DFT results

[r2SCAN+rVV10] a free-standing (101) film of 8 cation layers cut from polar orthorhombic (Pca21) Hf0.5Zr0.5O2, polar axis c, Hf and Zr in alternate planes, with 1 × (O added as a peroxide) on each face per 37 Å² cell (remark: not checked against measurements; includes the effect of the field from its faces' net charge; it may have no barrier to the lower form; only metastable): excess stress per surface in the direction of the 5.04 Å cell edge (positive values tensile) = -3.64 N/m, excess stress per surface transverse to the 5.04 Å cell edge (positive values tensile) = 3.07 N/m, absolute excess shear stress per surface along the 5.04 Å lattice vector = 0.35 N/m